DFT results

When the reaction Si-O + HBr → Si-Br + H-O of one molecule with one Si-O bond in porous organosilicate glass (SiCOH) with two methyl groups to three Si (modelled as Si27C18O45H54) (at one 1.62 Å bond picked as typical, with the attacked Si bonded to 3 O and 1 C, and the leaving O to 2 Si at an angle of 141° to the bond, at the transition state) is calculated with r2SCAN+rVV10 (remark: the glass is a bond-switching model), the Bader charge of the attacked Si is 2.99 e, the Bader charge of the leaving O is -1.54 e, the Bader charge of the molecule's Br is -0.67 e and the Bader charge of the transferred H is 0.66 e. When $\mathrm{Ga_{i}}$ diffusion in cubic carbon [Fd$\bar{3}$m] (path: the lowest for long-range travel along one line, charge +1) is calculated with DFT-r2SCAN (remark: a rival form or path lies close; it may have changed its form; this method missed its lab check), the migration barrier at -2% biaxial strain in the (001) plane in the most favourable orientation is 3.819 eV.